First-principles data

crystal & system & method & remark & E(layer 2) − E(layer 9) [eV] & segregation energy from layer 9 to layer 3 (between dimer rows), negative if favorable [eV] & segregation energy from the ninth to the fourth atomic layer (between the dimer rows), negative if favourable [eV] & ΔE(9→4) under a dimer row, negative when favorable [eV] & segregation energy from the ninth to the sixth atomic layer, negative if favourable [eV] \\
\hline
clean Si(001)-2×1, with its top layer of As & neutral Ga atom on Si's site, 2.36 nm² cell & rev-vdW-DF2//r2SCAN+rVV10 & r2SCAN+rVV10 missed its lab check & -0.38 & -0.21 & -0.11 & 0.14 & -0.01 \\